First-principles data

Formula & Case & Functional & Remark & Result \\
\hline
solid Hf(C8H8F3)2Cl2 (C8H8F3 has SMILES FC(F)(F)CC[c-]1cccc1) & molecular crystal, C2/c symmetry, primitive-cell Z = 2, hypothetical structure with the Zr analogue as template & r2SCAN-D4//rev-vdW-DF2 & the same calculation in rev-vdW-DF2 missed its lab check on differences between like compounds & electronic energy change on sublimation (no vibrational terms) 142.2 kJ mol⁻¹; heat of sublimation at 298 K (approximated as static energy − 2RT) 137.2 kJ mol⁻¹; D4 dispersion correction to the static sublimation energy 70.7 kJ mol⁻¹ \\
InGaZnO$_4$ in a low-density amorphous state at 4.75 g/cm³ & H atom (neighbours Ga at 1.61 Å (which has 3 O), Zn at 1.74 Å (3 O); nearest O at 2.77 and 2.81 Å) at an O vacancy holding one H (charge 0; as H on metal; the missing O was bonded to 1 Ga and 3 Zn; nearest metals Ga at 1.6 Å, Zn at 1.8 Å, Zn at 2.2 Å, Zn at 3.7 Å and Zn at 3.8 Å) & LAK on r2SCAN geometries & a learned potential made the glass; this form is never the stable one in HSE06 & s-orbital spin population in the atom's PAW sphere 0.001 electrons \\
Ga$_{0.75}$Sc$_{0.25}$N:Lu (16.7 cat%), layered hexagonal structure with the layers fixed flat & zero external stress, random alloy modelled by one Ga$_{28}$Sc$_{12}$Lu$_8$N$_{48}$ SQS & r2SCAN+rVV10 & not checked against measurements & lattice constant a 3.512 Å; c lattice parameter 4.598 Å \\
a-In$_2$O$_3$ & O atom (bonded to 3 In; to 4 In without the defect; 2.82 Å from the defect) at an O vacancy holding one H (charge +1; as H on metal; the missing O was bonded to 3 In; nearest metals In at 2.0 Å, In at 2.2 Å, In at 2.5 Å, In at 3.2 Å and In at 3.7 Å) & HSE06 on r2SCAN geometries & such values missed their lab check; a learned potential made the glass & ¹⁷O quadrupole coupling constant (C_Q) 5.07 MHz \\
bare, unpassivated NiSi(010) (space group No. 62, Pnma setting, b shortest) & W atom (bonded to O and 4 Cl, and to Si and Ni of the surface) of intact adsorbed WOCl4, coverage 0.89 × 10¹⁴ cm⁻² & r2SCAN on r2SCAN+rVV10 geometries & the thin slab distorts; the surface is metastable, as it has a lower form; at best metastable, as a reacted form is lower & net Bader charge of the tungsten atom in the ground state 1.80 e; atoms-in-molecules (AIM) charge on W with the core vacancy present and its charge counted 1.38 e; adsorbate's uptake of Bader electrons in response to core ionisation (overstates the charge transfer) 1.22 \\
AlN:B (8.33 cat%), layered hexagonal structure with the layers fixed flat & in-plane lattice fixed to that of wurtzite (0001) at +2% biaxial strain, one Al$_{44}$B$_4$N$_{48}$ special quasirandom structure & LDA & not checked against measurements & energy above the wurtzite film 267.7 meV per formula unit \\
pristine Ge(001)(2×1) & band of the antisymmetric deformation of SiH3 bonded to Si (2 modes per cell) at the reacting site after the step Si2H6(g) → Si2H5* + H* (at neighbouring atoms of two dimers in one row (bare Ge and bare Ge)), 2.6 nm² per periodic cell & PBEsol & not checked against measurements; the product may have lower forms; rough, from few k-points & sum of the two in-plane components of the infrared intensity per cell 48 km/mol \\
interstitial H in amorphous In-Ga-Zn oxide (In:Ga:Zn = 1:1:4) & 156-atom sample no. 6 & HSE06 + transition-state theory with r2SCAN prefactors & a learned potential made the glass; the activation energy is too high, to judge by measurements & log10 of the defect diffusivity in cm²/s, charge +1, 100 °C -17.1; log10 of the defect diffusivity in cm²/s, charge +1, 200 °C -13.7; log10 of the defect diffusivity in cm²/s, charge +1, 300 °C -11.4; log10 of the defect diffusivity in cm²/s, charge +1, 400 °C -9.9 \\